Q: What does OFR2 give for B2 AlPd?
A: The electronic density of states near the Fermi level (within about 0.4 eV) is 0.322 states/eV per atom.

Q: What does DFT-PBEsol give for Mo_Rh^{0} (site 2 of 3) in CoRh5Mo2 (space group Amm2, No. 38) (32-atom cell) (remark: doubtful: the cells may be in different spin or electronic states, so their differences needn't come from the stated change)?
A: The spin polarization around the Fermi energy is -0.71 %, the net μ_spin per cell is 0.123 μB and the maximum local spin moment is 0.503 μB.